Calculated properties

Compound & Case & Method & Closest F-Mo approach [Å] & Average Bader charge of the fluorine solutes [e] & ⟨V$_{Voronoi}$⟩ of solute F [Å³] \\
\hline
F solute at an asymmetric Σ75 (3 $\bar{4}$ 0)/(2 $\bar{1}$1 10) boundary (θ = 52.2°) in BCC Mo & lowest arrangement found, 1.34 solute atoms per nm² & r²SCAN & 2.11 & -0.81 & 13.3 \\